| Compound | Symmetry | System | Method | Remark | ¹⁹³Ir isotropic hyperfine coupling constant A_iso [MHz] |
|---|---|---|---|---|---|
| tetragonal SrTiO3 | I4/mcm | Ir on Ti's site, charge +2, spin 3/2, about C1 symmetry, nucleus: Ir with 6 O at 1.89 to 1.92 Å, part of the defect and with the most spin | DD-PBE0 on HSE06 geometries | transition-metal guests' couplings missed their lab check; much of the isotropic part may be the PAW potential's error; the PAW potential made test molecules' isotropic parts too large; some of the distortion may be the host's own; the orbital term is left out, and may be large; the isotropic part lacks core polarization | -71.3 |